## AgBC4N4 (P-43m), -3% uniaxial strain along [001], other dimensions held
DFT-PBEsol results
E(ε) − E(0): 2.446 meV per atom
σ (uniaxial, tension positive): -1.448 GPa

## tetradymite-type Bi2Te2Se (R-3m), +1.5% uniaxial strain along [1-100]
PET-OMat-S+D3(BJ) (machine-learned potential) results
E(ε) − E(0): 0.953 meV per atom
σ (uniaxial, tension positive): 0.671 GPa

## Ni8Sn (I4/mmm), +1.5% biaxial strain in the (001) plane
SevenNet-l3i5 (machine-learned potential) results
E(ε) − E(0): 2.899 meV per atom
mean in-plane stress (negative in compression): 2.540 GPa

## Si4C3Ge (P-43m), +3% biaxial strain in the (001) plane, other dimensions held
PBEsol+D3(BJ) results
E(ε) − E(0): 24.31 meV per atom
mean in-plane stress (negative in compression): 10.40 GPa

## Au-Ag compound Au₅Ag (Cmmm, orthorhombic), +1% strain along [010], no Poisson relaxation
EAM (force field) results
E(ε) − E(0): 0.922 meV per atom
σ (uniaxial, tension positive): 1.725 GPa

## Pb2AlNbO6 (Fm-3m), +3.6% shear strain between [001] and [110]
DFT-PBEsol results
E(ε) − E(0): 5.210 meV per atom
shear component of the stress tensor: 3.873 GPa

## ordered Hg₀.₂Zn₀.₈S₀.₂Te₀.₈ (R3m, rhombohedral), +0.5% [1-100] uniaxial strain
DFT-PBEsol results
E(ε) − E(0): 0.091 meV per atom
σ (uniaxial, tension positive): 0.238 GPa

## hafnium tungstate (P-3m1, trigonal), +0.8% biaxial strain parallel to (0001)
r2SCAN+D3(BJ) results
E(ε) − E(0): 0.770 meV per atom
mean in-plane stress (negative in compression): 0.940 GPa

## zinc-blende cadmium(II) sulfide (F-43m, cubic), +1% biaxial strain parallel to (110)
WC results
E(ε) − E(0): 1.243 meV per atom
mean in-plane stress (negative in compression): 0.909 GPa

## LiNbO3-type MgTiO3 (R3c), -1% biaxial strain in the (10-10) plane
DFT-PBEsol results
E(ε) − E(0): 1.949 meV per atom
mean in-plane stress (negative in compression): -3.103 GPa

## cesium strontium lead selenide Cs₂SrPb₂Se₄ (C2/m, monoclinic), -1% biaxial strain parallel to (001)
SevenNet-l3i5 (machine-learned potential) results
E(ε) − E(0): 0.799 meV per atom
mean in-plane stress (negative in compression): -0.335 GPa

## wurtzite indium(III) antimonide, -3% biaxial strain parallel to (0001)
DFT-PBEsol results
E(ε) − E(0): 18.91 meV per atom
mean in-plane stress (negative in compression): -3.014 GPa